Computed values

SrGeF6 (space group R-3) was studied in HSE06, where its theoretical least direct gap equals 8.73 eV, its density equals 3.16 g/cm³ and its energy above competing phases equals -137 meV/atom.
potassium tin fluoride (KSnF5) (space group C2221, No. 20) was studied in PBE, where its theoretical least direct gap equals 4.48 eV.
Within HSE06, titanium platinum antimonide (Ti3Pt4Sb4) (space group Amm2, No. 38) is found to have a theoretical least direct gap of 1.24 eV.
cadmium gallium aluminum telluride (CdGaAlTe4) (space group C2221, No. 20) was studied in HSE06, where its theoretical least direct gap equals 1.54 eV.
Na2PbSnO4 (space group P2/c) was studied in HSE06, where its theoretical least direct gap equals 3.32 eV.
lithium barium bromide (LiBaBr3) (space group Cmcm, No. 63) was studied in HSE06, where its theoretical least direct gap equals 5.48 eV.
LaBi2O4Br (space group P4/mmm, No. 123) was studied in HSE06, where its theoretical least direct gap equals 2.85 eV.
Within r2SCAN+rVV10, CaAg3PS (space group F-43m, No. 216) is found to have a theoretical least direct gap of 1.47 eV.